formula & case & theory & remark & result \\
\hline
β-Si$_3$N$_4$(0001) with 6.0 NH$_2$/nm² and 6.0 NH/nm² & band of the symmetric C-H stretch of CH3 bonded to Si (2 modes per cell) at the reacting site after the step N-H* + SiMe3Cl → N-SiMe2Cl* + CH4, 1.5 nm² cell & HSE06-D3(BJ) & the product may have lower forms & average bond length for the stretching mode 1.093 Å \\
amorphous HfF4 & ligand transfer F* + SiCl2(CH3)2 → Cl* + SiFCl(CH3)2, which hands Cl to a top Hf atom (originally bonded to 6 F), 1.39 nm² cell & r²SCAN+rVV10 & one site of one small amorphous model & interatomic Cl-Hf distance in the activated complex (bond made by the reaction) 2.49 Å; interatomic Si-F distance in the activated complex (bond made by the reaction) 1.93 Å; interatomic Si-Cl distance in the activated complex (bond cleaved by the reaction) 2.52 Å; interatomic F-Hf distance in the activated complex (bond cleaved by the reaction) 2.05 Å; ν$_{imag}$ of the transition state (lower bound) 108 cm^-1 \\